4H-SiC:Ti (P63mc, [Ti] = 1.3×10²¹ cm⁻³, 2.78% of C sites), periodically repeated neutral dopants, k site coordinated by 4 Si, r2SCAN lattice constants of the pristine host, site symmetry m, no SOC
functional: DFT (r2SCAN)
remark: not checked against measurements
calculated mean energy of the second-lowest Ti d level in the gap (above the valence band edge): 1.86 eV
calculated bottom of the second-lowest Ti d level in the gap (above the valence band edge): 1.66 eV
calculated top of the second-lowest Ti d level in the gap (above the valence band edge): 1.97 eV
filling of the second-lowest Ti d level in the gap: 100 %
share on Ti of the second-lowest Ti d level in the gap: 48 %